At the r2SCAN+rVV10 level, triclinic C$_3$H$_{10}$CaCl$_2$N$_2$O$_4$ (P-1, #2) shows a density of states effective mass for electrons of 7.3 m0, an effective density of states in the conduction band at 300 K of 4.9e+20 cm⁻³, an energy distance from the lowest conduction band to the next of 0.04 eV, a valence-band hole effective mass of 8.8 m0, a hole density-of-states effective mass of 8.8 m0 and an effective density of states for holes at T = 300 K of 6.5e+20 cm⁻³.
According to r2SCAN+rVV10, orthorhombic Sr$_2$RhPdBi$_4$ (Amm2, #38) has an atomic volume of 28.8 Å³ per atom.
According to r2SCAN+U shifted to the HSE06 gap, monoclinic MnO(SO$_4$) (C2/c, #15) has a calculated onset energy in excess of the band gap E$_g$ of 0.03 eV, a direct absorption onset at α = 10 μm⁻¹ of 3.34 eV, a 589 nm absorption coefficient due to k-conserving transitions of 0.00 per μm and an ideal PCE at 0.5 μm absorber thickness (direct transitions only) of 17.8 %.
According to r2SCAN+U, MgCo5(P2O7)4 (P-1) has an atomic volume of 13.2 Å³ per atom.
According to r²SCAN, tetragonal MgPt$_6$Al (P4/mmm, #123) has a bare Drude plasma energy of 5.63 eV, a lowest principal unscreened plasma frequency of 5.50 eV, a lowest plasmon energy ħω_pl of 19.13 eV, a solar absorptance of an opaque sample of 36 %, a visible light transmittance of a 10 nm film of 13 % and a width of the hyperbolic region of 0.00 eV.
According to r²SCAN, tetragonal TaNb$_{14}$Au (P4/mmm, #123) has an absorption cross section per unit volume of a small sphere in water from 400 to 700 nm of 13 μm²/μm³ and an absorption cross section per unit volume of a small sphere in water from 700 to 1350 nm of 3.2 μm²/μm³.
According to r²SCAN, orthorhombic ScHfZr$_6$ (Amm2, #38) has an elastic stiffness constant C$_{11}$ of 162 GPa, an elastic stiffness constant C$_{12}$ of 58.5 GPa, an elastic stiffness constant C$_{13}$ of 58.6 GPa, an elastic stiffness constant C$_{22}$ of 160 GPa, an elastic stiffness constant C$_{23}$ of 54.2 GPa and an elastic stiffness constant C$_{33}$ of 160 GPa.
At the r²SCAN level, tetragonal ordered ScRh$_2$In$_{0.5}$Al$_{0.5}$ (P4/mmm, #123) shows an elastic stiffness constant C$_{11}$ of 288 GPa, an elastic stiffness constant C$_{12}$ of 107 GPa, an elastic stiffness constant C$_{13}$ of 121 GPa, an elastic stiffness constant C$_{33}$ of 274 GPa, an elastic stiffness constant C$_{44}$ of 91.9 GPa and an elastic stiffness constant C$_{66}$ of 88.9 GPa.